Computed values

When Al6AsSb5 (Cm) is calculated with PET-MAD-S 1.6 (machine-learned potential), the atomic volume is 28.4 Å³ per atom.